Calculated properties

RPBE ΔSCF on r2SCAN+rVV10 geometries predicts that a Zn atom (in C2H5Zn; bonded to C, and to 3 Ru of the surface) of reacted ZnEt2 (split into C2H5Zn (on Ru) and C2H5 (on Ru)) on Ru(0001), with a quarter layer of O in hcp hollows (2×2) (coverage 0.57 per nm²) (remark: its lab check passed, but had no case like this; its calibration, in a metal, may not carry over; other products may be lower) has a Zn 2p3/2 BE (vs. E$_F$, one-point calibration to experiment) of 1021.15 eV.

PBEsol ΔSCF on r2SCAN+rVV10 geometries gives a Zn atom (bonded to 3 O of the surface) of the adsorbed product of the step O-H* + O-ZnEt* → (O)2Zn* + C2H6 (earlier: ZnEt2 binds at O-H and loses Et as C2H6) on amorphous InGaZnO4 with 6.9 OH per nm² (coverage 0.86 per nm²) (remark: its lab check passed, but had no case like this; one small patch, and a learned potential made the glass; the surface is metastable, as it has a lower form; its calibration, in a metal, may not carry over; the product may have lower forms) a Zn 2p3/2 BE (vs. E$_{vac}$ of the adsorbate-free surface, one-point calibration to experiment) of 1027.09 eV.

HSE06 ΔSCF on r2SCAN+rVV10 geometries predicts that a surface Zn atom (bonded to 3 O, and to C of the adsorbate; 1.0 Å below the adsorbate-free surface's top heavy atom) beside reacted GaEt3 (split into C4H10Ga (on O) and C2H5 (on Zn)) on hydroxylated w-ZnO(0001) with a bridging OH coverage of 5.6 nm⁻² (adsorbed at an areal density of 0.92/nm²) (remark: its lab check passed, but had no case like this; the slab has an unscreened polarization field; the slab's own field lowers the top's lines by roughly 0.2 eV against the substrate's; its calibration, in a metal, may not carry over; other products may be lower) has a Zn 2p3/2 BE (vs. E$_{vac}$ of the adsorbate-free surface, one-point calibration to experiment) of 1023.89 eV.